First-principles data

Crystal  System  Theory  Energy of the slab's highest occupied state with respect to vacuum prior to reaction [eV]  Energy of the slab's lowest unoccupied state relative to the vacuum level before reaction [eV]  Change in outward dipole moment per cell from the initial surface to the transition state [e Å]  Hirshfeld net atomic charge of the reacting aluminum in the activated complex [e]
α-cristobalite SiO2(101) slab with 4.9 single Si–OH groups per square nanometer of surface  reaction O-AlMe(OiPr)* + N2O → O-Al(OMe)(OiPr)* + N2 (oxidant's insertion; following O-H* + AlMe2(OiPr) → O-AlMe(OiPr)* + CH4; the grafted Al is bonded to one O and one OH of the surface), cell area 1.63 nm²  r2SCAN+rVV10  -6.75  -1.47  0.12  0.46